First-principles data

Calculations on the (11-20) surface plane of Sr2F3Cl [#160] (8.3 Å film) with PET-MAD-S 1.6 (machine-learned potential) yield a surface energy σ of 0.55 J/m². Calculations on the (100) surface plane of Fe4Co [#12] (6.9 Å film) with DFT-LDA (remark: doubtful) yield a N(E) within ~0.2 eV of E_F of 1.948 states/eV per atom. With DFT (PBE), we obtain for the (10-10) surface plane of 2H-GaCuO2 [#194] (10.5 Å film) a ⟨d_NN⟩ of 1.892 angstrom, a film thickness (nucleus to nucleus) of 9.558 angstrom and a shortest interatomic contact of 1.864 angstrom. With DFT (PBEsol), we obtain for the (010) surface of ZrO2 [Pca21] (10.1 Å film) a ⟨d_NN⟩ of 2.058 angstrom, a film thickness (nucleus to nucleus) of 9.294 angstrom and a shortest interatomic contact of 1.969 angstrom.